{"compound": "GaNi2RhSc4", "space_group": "R-3m", "method": "r²SCAN", "normalized volume derivative of the magnetic moment, (V/M)(dM/dV)": 6.23, "bulk modulus (K) [GPa]": 112}
{"compound": "MnPt3", "space_group": "Cmmm", "method": "r²SCAN", "normalized volume derivative of the magnetic moment, (V/M)(dM/dV)": 0.38, "bulk modulus (K) [GPa]": 224}
{"compound": "Al3Nb2Ti3", "space_group": "Immm", "method": "r²SCAN", "normalized volume derivative of the magnetic moment, (V/M)(dM/dV)": 3.58, "bulk modulus (K) [GPa]": 129}
{"compound": "α-Eu2Mo3O12", "method": "r²SCAN", "normalized volume derivative of the magnetic moment, (V/M)(dM/dV)": 0.11, "bulk modulus (K) [GPa]": 62.4}
{"compound": "O6PdSbSr", "space_group": "P312", "method": "r²SCAN", "normalized volume derivative of the magnetic moment, (V/M)(dM/dV)": 0.05, "bulk modulus (K) [GPa]": 92.1}
{"compound": "CoGe2Zr", "space_group": "P4/nmm", "method": "r²SCAN", "normalized volume derivative of the magnetic moment, (V/M)(dM/dV)": 7.08, "bulk modulus (K) [GPa]": 117}
{"compound": "MnPd6Rh", "space_group": "C2/m", "method": "r²SCAN", "normalized volume derivative of the magnetic moment, (V/M)(dM/dV)": 0.90, "bulk modulus (K) [GPa]": 176}
{"compound": "FeRuSc4", "space_group": "P4/mmm", "method": "r²SCAN", "normalized volume derivative of the magnetic moment, (V/M)(dM/dV)": 3.58, "bulk modulus (K) [GPa]": 67.1}
{"compound": "Cr6P4Ti", "space_group": "P-6m2", "method": "r²SCAN", "normalized volume derivative of the magnetic moment, (V/M)(dM/dV)": 3.61, "bulk modulus (K) [GPa]": 140}
{"compound": "BaCoP", "space_group": "Cmce", "method": "r²SCAN", "normalized volume derivative of the magnetic moment, (V/M)(dM/dV)": 1.49, "bulk modulus (K) [GPa]": 63.8}
{"compound": "MnTe4Zn3", "space_group": "P-43m", "method": "r2SCAN+rVV10", "normalized volume derivative of the magnetic moment, (V/M)(dM/dV)": 0.09, "bulk modulus (K) [GPa]": 49.2}
{"compound": "FeGa2Ru3", "space_group": "P4/mmm", "method": "r²SCAN", "normalized volume derivative of the magnetic moment, (V/M)(dM/dV)": 1.14, "bulk modulus (K) [GPa]": 229}
{"compound": "Au2MnPt5", "space_group": "I4/mmm", "method": "r²SCAN", "normalized volume derivative of the magnetic moment, (V/M)(dM/dV)": 0.42, "bulk modulus (K) [GPa]": 211}
{"compound": "FeSiZr", "space_group": "P4/nmm", "method": "r²SCAN", "normalized volume derivative of the magnetic moment, (V/M)(dM/dV)": 1.09, "bulk modulus (K) [GPa]": 147}
{"compound": "NiVO4", "space_group": "Cm", "method": "r2SCAN+U", "normalized volume derivative of the magnetic moment, (V/M)(dM/dV)": -0.10, "bulk modulus (K) [GPa]": 101}
{"compound": "Mn2NbTi3", "space_group": "P4/mmm", "method": "r²SCAN", "normalized volume derivative of the magnetic moment, (V/M)(dM/dV)": 7.64, "bulk modulus (K) [GPa]": 124}
{"compound": "FePtRh2", "space_group": "I-4m2", "method": "r²SCAN", "normalized volume derivative of the magnetic moment, (V/M)(dM/dV)": 1.51, "bulk modulus (K) [GPa]": 239}
{"compound": "GdNi", "space_group": "Cmcm", "method": "r²SCAN", "normalized volume derivative of the magnetic moment, (V/M)(dM/dV)": 0.14, "bulk modulus (K) [GPa]": 74.0}
{"compound": "AuSrTe3V", "space_group": "P2_1/m", "method": "r2SCAN+rVV10", "normalized volume derivative of the magnetic moment, (V/M)(dM/dV)": 0.49, "bulk modulus (K) [GPa]": 39.9}
{"compound": "Mg6CrVO8", "space_group": "P4/mmm", "method": "r2SCAN+U", "normalized volume derivative of the magnetic moment, (V/M)(dM/dV)": 0.11, "bulk modulus (K) [GPa]": 169}
{"compound": "TiAgZn2", "space_group": "P4/mmm", "method": "r²SCAN", "normalized volume derivative of the magnetic moment, (V/M)(dM/dV)": 0.86, "bulk modulus (K) [GPa]": 111}
{"compound": "La12Fe6Ge", "space_group": "Im-3", "method": "r²SCAN", "normalized volume derivative of the magnetic moment, (V/M)(dM/dV)": 0.77, "bulk modulus (K) [GPa]": 35.8}
{"compound": "Co2Sc3Sn4", "space_group": "C2/m", "method": "r²SCAN", "normalized volume derivative of the magnetic moment, (V/M)(dM/dV)": 1.38, "bulk modulus (K) [GPa]": 80.1}
{"compound": "Co4Y", "space_group": "I4/mmm", "method": "r²SCAN", "normalized volume derivative of the magnetic moment, (V/M)(dM/dV)": 0.55, "bulk modulus (K) [GPa]": 135}